| Crystal | Symmetry | Case | Functional | Remark | Electron work function [eV] | experiment |
|---|---|---|---|---|---|---|
| Sn | Fm-3m, #225 | (111) facet, 16.4 Å thick layer | PBE | - | 4.08 | Sn (I41/amd): work function 4.39 eV (approximate, photoelectric threshold) |
| Fe3Ni | - | thin film exposing the (111) face, t ≈ 8 Å, outermost Fe atoms replaced with Pt | PBE | - | 5.21 | - |
| rutile CrO2 | P42/mnm | (001) surface, 7.2 Å film | PBEsol | - | 5.93 | - |
| SnP | - | thin film exposing the (100) face, t ≈ 12 Å, outermost Sn atoms replaced with In | PBEsol | - | 4.56 | - |
| Hf2ZrTi2N5 | Imm2, #44 | (010) facet, 8.8 Å thick layer | PBEsol | - | 2.37 | - |
| Zr2Ni | I4/mcm, #140 | (101) facet, 6.0 Å thick layer | PBE | - | 2.93 | - |
| TiPdSi2 | P21/m, #11 | (010) facet, 3.5 Å thick layer | PBEsol | - | 4.61 | - |
| InAl6 | - | thin film exposing the (100) face, t_film ≈ 14 Å, surface ∥ parent {221}_cubic, outermost Al → Zn | PBEsol | - | 4.20 | - |
| Th2S3-type Ti2O3 | Pnma | (100) surface, 15.6 Å film | LDA+U | - | 5.23 | Ti2O3 (R-3c): work function 3.9 eV (single crystal, (10-12) face, UHV cleaved) |
| RhIrO4 | Cmmm | (010) surface, 12.7 Å film | PBEsol | - | 6.22 | - |
| ZrTaC2 | R-3m, #166 | (10-10) facet, 3.7 Å thick layer | PBE | - | 3.16 | - |
| RhGe | - | thin film exposing the (100) face, t ≈ 9 Å, outermost Ge atoms replaced with Si | PBE | - | 4.87 | - |
| epsilon-CoSi | - | (001) facet, 8.9 Å thick layer | rVV10 | - | 4.70 | CoSi (P213): work function 4.87 eV (polycrystal) |
| TiIrO4 | I-4m2, #119 | (100) facet, 5.8 Å thick layer | PBE | - | 5.67 | - |
| CuO | P42/mmc | (101) surface, 5.1 Å film | PBE | - | 5.64 | CuO (C2/c): work function 5.34 eV (photoelectric threshold of semiconductor, surface possibly not fully clean) |
| TaNbP2 | Cm, #8 | (010) facet, 8.4 Å thick layer | PBE | - | 4.66 | - |
| CV2 | P-3m1 | (10-10) surface, 7.5 Å film | PBEsol | - | 3.32 | - |
| MoSn2S6 | C2/m, #12 | two-dimensional (2D) nanosheet, 2-layer stack | r²SCAN+rVV10 | doubtful: the cells may differ in a second way, such as a distortion that only some of them made, so their differences needn't come from the stated change | 5.80 | - |
| Co | Fm-3m | (001) surface, 15.6 Å film | vdW-DF-cx | - | 4.47 | Co (fcc, Fm-3m): work function 5 eV |
| B2 PdAl | - | (110) facet, 10.8 Å thick layer | optB88-vdW | - | 4.73 | - |
| PtCu6 | C2/m | (100) surface, 12.9 Å film | PBE | - | 4.60 | - |
| BaMgSi | P4/nmm, #129 | (100) facet, 6.9 Å thick layer | WC | - | 3.13 | - |
| TaMoSe4 | - | point defect V(Mo)× in a sheet, supercell size: 36 atoms | r²SCAN | - | 5.58 | - |
| L11 NiCu | R-3m | (10-10) surface, 5.7 Å film | PBEsol | - | 4.85 | - |
| ThCr2Si2-type BaPd2As2 | I4/mmm, #139 | (100) facet, 8.9 Å thick layer | LDA | - | 3.66 | - |
| MoGe2 | Pnma | (100) surface, 12.6 Å film | PBE | - | 4.79 | - |
| C | - | point defect B(C) in a sheet, substituted fraction x = 1/32 | PBEsol | - | 5.22 | - |
| ZrTi4N5 | I4/m | (001) surface, 6.4 Å film | PBE | - | 2.71 | - |
| LiAuO | I4/mmm, #139 | (100) facet, 9.2 Å thick layer | HSE06+D3(BJ)-ATM | - | 6.25 | - |
| TaW | Cmmm, #65 | (010) facet, 13.9 Å thick layer | PBE | - | 4.76 | - |
| Au | - | (111) film, about 12 Å thick, with Ag for the outermost Au | PBEsol | - | 4.77 | - |
| NbWS3Se | - | point defect V(W)× in a sheet, supercell size: 36 atoms | PBE | doubtful | 5.86 | - |